ωB97M-V/SMD//B3LYP-D4 gives the third intermediate in the aqueous cleavage of the Si-O bond of Si(OH)3-OSi(OH)3 (a cluster model of SiO2) by water (helped by NH4⁺) (3 further explicit waters, etchant at 1 mol/L, associative path; at this point: adduct) a Si-O Wiberg bond order (bond to the leaving group) of 0.28, an IAO partial charge of the central Si of 1.89 e and an IAO-derived partial atomic charge on the O being displaced of -0.85 e.
ωB97M-V/SMD//B3LYP-D4 gives the first intermediate in the aqueous cleavage of the Si-O bond of Si(OH)F2-OSiH3 (a cluster model of SiO2) by HF with H3O⁺ (3 further explicit waters, etchant at 1 mol/L, its parts already together, associative path; at this point: adduct) a Si-O Wiberg bond order (bond to the leaving group) of 0.64, an IAO partial charge of the central Si of 2.02 e and an IAO-derived partial atomic charge on the O being displaced of -0.99 e.
ωB97M-V/SMD//B3LYP-D4 gives the first TS in the aqueous-phase, NH3-promoted hydrolysis of the Si-O bond of SiO2 modeled as the cluster SiF3-OSi(OH)3 (3 further explicit waters, etchant at 1 mol/L, associative path; at this point: Si-O forms) a Si-O Wiberg bond order (bond to the leaving group) of 0.81, an IAO partial charge of the central Si of 2.10 e, an IAO-derived partial atomic charge on the O being displaced of -1.02 e and a Wiberg bond index of the forming Si–O bond of 0.12.
ωB97M-V/SMD//B3LYP-D4 predicts that Si(CH3)2(OH)-OH(aq) (before the bond indicated by the dash is attacked) has a Si-O Wiberg bond order (bond to the leaving group) of 0.74, an IAO partial charge of the central Si of 1.74 e, an IAO-derived partial atomic charge on the O being displaced of -0.92 e, a HOMO eigenvalue of -10.526 eV and a LUMO eigenvalue (state may have diffuse character) of 0.818 eV.